Calculations on the B_Si–Au_Si pair in diamond cubic Si (Fd-3m) (charge 0, spin 1, about C1 symmetry, nucleus: Si with 4 Si at 2.35 to 2.36 Å, 6.82 Å from the atom with the most spin) with PBEsol on HSE06 geometries (remark: the ground state is unsure) yield a Voronoi spin population of the atom of 0.034 electrons.

With r2SCAN on HSE06 geometries, we obtain for the C_i–B_C pair in 4H-SiC (P6_3mc) (4H polytype, charge 0, spin 1/2, on the quasi-cubic site of C, about Cs symmetry, nucleus: C with 4 Si at 1.84 to 1.91 Å, 2.62 Å from the atom with the most spin, mean of 2 alike) (remark: this charge is never the stable one) a Voronoi spin population of the atom of 0.028 electrons.